First-principles data

We ran transition-state theory on HSE06-D3(BJ)//r2SCAN+rVV10 with a ωB97M-V cluster correction on the etch step (*O)3SiF + HF(g) + NH3(g) → (*O)2SiF2 + *OH + NH3(g) (HF breaking the Si-O back bond, with NH3 as the proton's relay; once the site has reacted with 1 HF) on bare α-quartz SiO2(0001), dangling bonds closed as Si–O–Si bridges (1.44 nm² surface cell) (remark: r2SCAN+rVV10 missed its lab check on barriers; the products lie above the transition state) and found that its log10 of the elementary-step rate constant in s⁻¹ from the adsorbed state at T = 25 °C is 6.7, its log10 of the elementary-step rate constant in s⁻¹ from the adsorbed state at T = 250 °C is 8.5 and its log10 of the elementary-step rate constant in s⁻¹ from the adsorbed state at T = 600 °C is 9.5.